Computed values

crystal	system	theory	shortest Br-Ta bond length between adsorbate and surface [Å]
HBr/TaC(100), clean surface	coverage 0.78 per nm², reacted: split into Br (on Ta) and H (on Ta), 1 Br-H bond opened	vdW-DF2	2.63